Simulation summary

r2SCAN run on V₂O₂(CO₃) (#15) finished: heat of formation = -2.19 eV/atom
r²SCAN+D4 run on (C₄H₈S₂)(Br₂) (#2) finished: heat of formation = -0.13 eV/atom
r2SCAN run on Tm₄MgS₇ (#173) finished: heat of formation = -2.23 eV/atom
r2SCAN run on Li₈CeC (#12) finished: heat of formation = -0.02 eV/atom
r²SCAN+rVV10 run on Rb3(OH)3·2H2O (Pm) finished: heat of formation = -1.34 eV/atom
r²SCAN+U+rVV10 run on Li₂MnBr₄ (#141) finished: heat of formation = -1.52 eV/atom
HSE06 run on Ba2B2O3F4 (R32) finished: heat of formation = -3.31 eV/atom
r²SCAN+U run on MnTi₂Br₆ (#12) finished: heat of formation = -1.40 eV/atom
r²SCAN+U run on Sr₂FeRuO₆ (#2) finished: heat of formation = -2.29 eV/atom
r2SCAN run on SbBS₃ (#198) finished: heat of formation = -0.42 eV/atom
r2SCAN run on ThMn₂Be₂ (#139) finished: heat of formation = 0.04 eV/atom
r²SCAN+rVV10 run on RbMn2ScTe4 (Fmm2) finished: heat of formation = -0.84 eV/atom